DFT results

Crystal; Space group; Case; Functional; Remark; Result; observed
diamond cubic Si; #227; Au(Si), net spin 2 μB at charge +1 and 1 μB at charge 0; HISS; "the spin is unsure; such values missed their lab check"; "vertical emission energy for radiative electron capture at charge state +1 0.93 eV; vertical optical ionization energy, electron to the conduction band, initial charge state 0 1.21 eV; vertical emission energy for radiative hole capture at charge state 0 0.21 eV; vertical optical transition energy for hole ionization at q = +1 0.49 eV"; -
a-InGaZnO4 obtained at a quenching rate of 270 K ps⁻¹; -; "O atom (bonded to 1 In, 1 Ga and 1 Zn; 3.22 Å from the defect) at an O vacancy holding one H (charge +1; as H on metal; the missing O was bonded to 2 In and 1 Zn; nearest metals Zn at 1.9 Å, In at 2.1 Å, In at 2.3 Å, Ga at 3.2 Å and Ga at 3.3 Å)"; HSE06 on r2SCAN geometries; "such values missed their lab check; a learned potential made the glass"; ¹⁷O QCC (C_Q) 5.60 MHz; -
the aqueous oxidation of the Si-Si bond of SiH2-SiH2 in the ring SiH2(SiH2)3 (a cluster model of amorphous silicon) by HO2⁻; -; 3 further explicit waters, etchant at 1 mol/L, multistep oxidation; PBE0-D3(BJ)/SMD//B3LYP-D4; this method missed its lab check; "Δ‡G at 25 °C (greatest increase from the reactants or any preceding local minimum, counting those off the path) 33.5 kJ/mol; log10 of the per-bond transition state theory rate in s⁻¹ at 25 °C in 1 M etchant 6.9"; -
Mg-Sn co-doped h-BN-like AlN (12.5% Mg, 12.5% Sn of cation sites), constrained to be planar; -; stress-free, one quasi-random Al36Mg6Sn6N48 cell; r2SCAN+rVV10; -; "Bader charge of Al (average) 2.52 e; Bader charge of Sn (average) 2.16 e; Bader charge of Mg (average) 1.71 e; Bader charge of N (average) -2.37 e"; -
ZrSi2 (zirconium silicide); #63; interstitial H diffusion, no tunneling, in the fastest direction, along [100]; PBEsol + harmonic transition-state theory on rescaled r2SCAN geometries and vibrations; "not checked against measurements; most of the impurity would be trapped at vacancies, so a measured diffusivity would be lower"; "log₁₀ D (D in m²/s) at 100 °C -9.3; log₁₀ D (D in m²/s) at 400 °C -7.8; log₁₀ D (D in m²/s) at 800 °C -7.2; activation energy for diffusion from the Arrhenius slope at 400 °C 0.25 eV; log₁₀[D₀/(m² s⁻¹)] at 400 °C -6.0"; -
a-In–Ga–Zn–O with cation ratio In:Ga:Zn = 1:1:2; -; "O atom (bonded to 4 Zn; 3.98 Å from the defect) at an O vacancy holding two H (charge +2; as one H on metal and a hydroxyl; the missing O was bonded to 2 In and 2 Zn; nearest metals In at 2.0 Å, Zn at 2.5 Å, In at 2.8 Å, Zn at 3.1 Å and Zn at 3.5 Å)"; r2SCAN; "not checked against measurements; a learned potential made the glass; without the cell's charged background, about 0.2 eV higher per unit of positive charge; with the core hole its sign may differ"; "O 1s binding energy shift without final-state effects, relative to the O average in the defect-free film -0.04 eV; O 1s binding energy shift in the initial-state approximation, relative to the same atom without the defect 0.07 eV"; -
amorphous SiOCN with 11% H (modelled as Si40O40N18C10H14); -; reaction Si-O + H2O → Si-OH + H-O of one molecule with one Si-O bond, at one 1.62 Å bond picked as typical, with the attacked Si bonded to 3 O and 1 N, and the leaving O to 2 Si at an angle of 120° to the bond; r2SCAN+rVV10; "the glass is a bond-switching model; the attacked bond doesn't fully break"; "ZPE correction to the barrier measured from the separated reactants (free gas and empty glass) 0.02 eV; ΔE_ZPE for the reaction (starting from the free gas and the empty glass) 0.12 eV"; -
rutile TiO2 with 1 Zr for Ti in 16 formula units; -; stress-free, space group Fmm2, the ideal rutile cell's axes a ≤ b, single domain at 0 K and fixed strain; PBEsol; "the same calculation in r2SCAN+rVV10 missed its lab check; a very soft mode makes the permittivity uncertain along one axis; functionals disagree over twofold along one direction; functionals disagree on whether it's polar; the cell is polar, so this may be a frozen ferroelectric's response; undoped rutile TiO2 comes out much too soft"; "directionally averaged static relative permittivity ε_r 580; total (electronic + ionic) dielectric constant along a 640; static ε_r along b 640; static permittivity ε_c 458"; -
the gas-phase dissociative electron attachment e⁻ + TiCl3(OMe) → TiCl3 + OCH3⁻; -; -; PBE0-D3(BJ)//ωB97X-D3(BJ); not checked against measurements; thermochemical threshold at 0 K 2.50 eV; -
the transition state of the gas-phase oxidative addition Rh(C2H4)Cp + CH3OH → RhH(C2H4)(CH3O)Cp; -; singlet path; ωB97X-D3(BJ); -; "unsigned imaginary frequency ν_i 1114 cm-1; total Hirshfeld charge of the reactant 1 fragment 0.20 e"; -
non-crystalline Si4O5N2; -; one Xe atom, at one cell's bottleneck, in a ring of 6 Si, 1 N and 5 O atoms, centred 1.95 Å from the nearest atom of the undisturbed glass, closest contact Xe to O 2.69 Å; transition-state theory on r2SCAN+rVV10; "not checked against measurements; a learned potential made the glass; uncertain by an order of magnitude or more; a real film may be far more permeable"; "log10 of that cell's dilute-gas permeability in mol/(m s Pa) at 25 °C -92.1; log10 of that cell's dilute-gas permeability in mol/(m s Pa) at 200 °C -63.4; log10 of that cell's dilute-gas permeability in mol/(m s Pa) at 400 °C -48.8; log10 of that cell's dilute-gas permeability in mol/(m s Pa) at 900 °C -34.1"; -
gas-phase dissociation GeMeBr3⁻ → GeBr3 + CH3⁻; -; -; ωB97M-V//ωB97X-D3(BJ); not checked against measurements; 0 K dissociation energy 4.72 eV; -
a-In–Ga–Zn–O with cation ratio In:Ga:Zn = 1:3:2; -; "O atom (bonded to 1 In, 1 Ga and 2 Zn; 2.94 Å from the defect) at interstitial H (charge -1; as H on metal; nearest metals Zn at 1.6 Å, Ga at 2.2 Å, Zn at 2.7 Å, Ga at 2.9 Å and In at 3.0 Å)"; r2SCAN; "such values missed their lab check; a learned potential made the glass; usually not the lowest form at this charge"; "¹⁷O QCC (C_Q) 2.78 MHz; η_Q 0.09"; -
an isolated pair of neutral F and Hf atoms; -; lowest electronic state found, head-on collision, by centre-of-mass energy; scalar-relativistic ωB97M-V; "not checked against measurements; lacks spin-orbit coupling, which matters here"; "minimum interatomic separation R_min in a collision at 1 eV 1.388 Å; minimum interatomic separation R_min in a collision at 3 eV 1.351 Å; minimum interatomic separation R_min in a collision at 10 eV 1.257 Å; minimum interatomic separation R_min in a collision at 30 eV 1.105 Å; minimum interatomic separation R_min in a collision at 100 eV 0.888 Å"; -
compacted amorphous SiO2; -; one N2 molecule, at one cell's lowest site, centred 2.47 Å from the nearest atom of the undisturbed glass, closest contact N to O 2.67 Å; PBE0-D3(BJ) on r2SCAN+rVV10 geometries; "not checked against measurements; the glass is a bond-switching model"; E_sol (vs. free gas, < 0 if bound) 0.34 eV; -
gaseous Si(vinyl)F2; -; name: difluoro(vinyl)silicon; binary-encounter-Bethe (BEB) theory on Hartree-Fock orbitals with an ωB97M-V threshold; not checked against measurements; "total cross section for ionization by electron impact at 10 eV 0.146 Å²; total cross section for ionization by electron impact at 12 eV 0.429 Å²; total cross section for ionization by electron impact at 15 eV 1.09 Å²; total cross section for ionization by electron impact at 20 eV 2.45 Å²; total cross section for ionization by electron impact at 30 eV 5.22 Å²; total cross section for ionization by electron impact at 50 eV 7.84 Å²"; -
B2 RuSi; -; -; RPBE//rev-vdW-DF2; -; formation energy from the elements -0.60 eV atom⁻¹; RuSi (phase not stated): formation enthalpy -84.5 kJ/mol (298 K)
hydrogenated a-SiCN containing 21 atom % H (Si46N32C26H28 supercell); -; reaction Si-C + HF → Si-F + H-C of one molecule with one Si-C bond, at one 1.91 Å bond picked for a low product, with the attacked Si bonded to 2 N and 2 C, and the leaving C to 1 H and 3 Si at angles of 84°, 114° and 122° to the bond; transition-state theory on r2SCAN+rVV10; "not checked against measurements; the glass is a bond-switching model; no tunnelling or back reaction"; "decadic logarithm of the kinetic prefactor in s⁻¹ with the zero-point vibrational term at 25 °C 13.9; decadic logarithm of the kinetic prefactor in s⁻¹ with the zero-point vibrational term at 400 °C 13.2; decadic logarithm of the kinetic prefactor in s⁻¹ with the zero-point vibrational term at 900 °C 13.0"; -
EtSH adsorbed on hydroxylated monoclinic ZrO2(-111), with 4.5 bridging OH per nm²; -; coverage 0.75 per nm², intact; r2SCAN+rVV10; at best metastable, as a reacted form is lower in r2SCAN+rVV10; "shortest S(adsorbate)-Zr(surface) bond length 2.90 Å; shortest S-H···O hydrogen bond length, from adsorbate H to acceptor O 2.08 Å; largest change in S–H bond distance upon adsorption 0.013 Å"; -
Si36O75H6 model of amorphous SiO2 with a 1:6 OH-to-Si ratio; -; reaction Si-O + H2O → Si-OH + H-O of one molecule with one Si-O bond, at one 1.62 Å bond picked as typical, with the attacked Si bonded to 4 O, and the leaving O to 2 Si at an angle of 131° to the bond, in the product; r2SCAN+rVV10; the glass is a bond-switching model; "d(Si–O) between the attacked and leaving atoms 2.45 Å; distance from the molecule-derived O to the attacked Si site 1.63 Å; r(O_mol···H_transferred) 2.84 Å; distance between the leaving O and the transferred H 0.99 Å"; -
dissociative (e,2e) ionization of gas-phase B(CF3)Cl2 to CF3⁺ and neutral BCl2; -; -; PBE0-D3(BJ)//ωB97X-D3(BJ); not checked against measurements; thermochemical threshold at 0 K 13.16 eV; -
TaHF4 on Al-terminated Al3Ta(110); -; -; rev-vdW-DF2; -; "shortest bond from adsorbate Ta to surface Ta 2.70 Å; shortest adsorbate-to-substrate Ta–Al bond distance 2.86 Å; shortest adsorbate-to-substrate F–Al bond distance 1.80 Å; shortest adsorbate-to-substrate H–Al bond distance 1.72 Å; max. Ta-F bond length (adsorbate) 2.20 Å; Ta–H bond length in the adsorbate 1.91 Å"; -
amorphous In2O3 (a-In2O3); -; In atom (bonded to 5 O at 2.05 to 2.18 Å), defect-free, quenched sample 3; HSE06 on r2SCAN geometries; "such values missed their lab check, which had only other elements; a learned potential made the glass; the sign means little, as η is near 1"; ¹¹⁵In NMR quadrupolar coupling parameter C_Q 127 MHz; -
amorphous In-Zn oxide (In:Zn = 1:5); -; "Zn atom (bonded to 3 O and 1 H; to 4 O without the defect; 1.66 Å from the defect) at interstitial H (charge -1; as H on metal; nearest metals Zn at 1.6 Å, Zn at 1.7 Å, Zn at 2.7 Å, Zn at 2.7 Å and Zn at 2.8 Å)"; LAK on r2SCAN geometries; "such values missed their lab check; a learned potential made the glass; usually not the lowest form at this charge"; nuclear quadrupole coupling constant C_Q of ⁶⁷Zn 20.7 MHz; -
Σ13 (320)[001] symmetric tilt grain boundary in rutile TiO2; -; -; HSE06; "not checked against measurements; may depend on the cell's size"; GB energy 0.996 J/m²; -
zinc-blende SiGe; -; Pd(Si), an ordered alloy, net spin 1 μB at charge +1 and 0 μB at charge 0; DD-r2SCAN; "the same atoms are lower as another defect; the spin is unsure; from an extrapolated curve; such barriers missed their lab check, and real ones can be far lower"; classical h⁺ capture barrier (CCD curve crossing, q_initial = 0) 0.05 eV; -
Cr + Mo system (two neutral atoms in free space); -; lowest electronic state found, spin-unrestricted; scalar-relativistic r2SCAN; spin-contaminated, so the true ground state's may differ; "net number of unpaired spins at a separation of 0.5 Å 0.00; net number of unpaired spins at a separation of 1.2 Å 0.00; net number of unpaired spins at a separation of 1.3 Å 0.00; net number of unpaired spins at a separation of 1.4 Å 0.00; net number of unpaired spins at a separation of 1.5 Å 0.00; net number of unpaired spins at a separation of 1.6 Å 0.00"; -
polar orthorhombic (Pca21) Hf0.5Zr0.5O2 with Ca on 3.12% of the cation sites and compensating vacancies on 1.56% of the O sites; -; (001) film at -2% biaxial strain, one quasi-random Zr16Hf15CaO63 cell, single domain, axis 1 the long one and 3 along the polarization as counted from fluorite; PBEsol; not checked against measurements; "elastic stiffness C44 84 GPa; elastic stiffness C55 89 GPa; elastic stiffness C66 129 GPa"; -
Y in place of Zr paired with a vacancy of O at the 180° domain wall on (010) in polar orthorhombic (Pca21) ZrO2; -; with the tetragonal pattern kept and the polar layers in register, charge +1, defect at (0, 0, 0) and (0.25, -0.25, -0.25) of the non-polar parent's cell, 3-fold O site, one defect per 54 Å² of wall, wall moving with oxygen staying in its cation tetrahedron; PBEsol on r2SCAN+rVV10 geometries; not checked against measurements; E_b of the pristine domain wall (same wall area) 0.098 eV; -
Sr/Ta co-substituted Pca2₁ ZrO2 (Sr on 3.12% of cation sites, Ta on 6.25% of cation sites); -; stress-free, one quasi-random Zr29Ta2SrO64 cell; r2SCAN+rVV10; -; "effective CN of Ta 6.7; average bond length of Ta 2.049 Å; effective CN of Zr 6.7; average bond length of Zr 2.145 Å; effective CN of Sr 6.9; average bond length of Sr 2.389 Å"; -
gaseous Ni(CO)2(NCMe)⁻; -; doublet, anion of: (acetonitrile)dicarbonylnickel; ωB97X-D3(BJ); -; "central atom–ligand distance d(Ni–C) 1.751 Å; internuclear separation R(Ni–N) 1.876 Å; angle subtended at Ni by two C atoms 117 degrees; C-Ni-N bond angle 122 degrees"; -
intermediate in the aqueous cleavage of the Si-H bond of SiH(SiH3)2-H (a cluster model of silicon) by HF2⁻ with NH4⁺; -; "3 further explicit waters, etchant at 1 mol/L, its parts already together, associative path; at this point: adduct"; B3LYP-D4/C-PCM; -; "Si–H(leaving group) distance 1.488 Å; Si–F bond distance (new bond) 1.949 Å; angle of the new bond relative to the bond to the leaving group 85 degrees"; -